Calculated properties

With BLYP, we obtain for TaPtNi2 (space group P4/mmm) a volume per atom of 14.2 Å³/atom.

With r2SCAN meta-GGA, we obtain for Ti2Co5NiAl4 (space group I4/mmm) (under uniaxial strain of +1% in the [001] direction) a volume per atom of 12.0 Å³/atom.

Calculations on La2Co4InGa3 (space group P-4m2) with r2SCAN meta-GGA yield a volume per atom of 17.7 Å³/atom.

Calculations on Y5CoAu4 (space group P4/mmm) with PET-OMat-S (machine-learned potential) yield a volume per atom of 22.5 Å³/atom.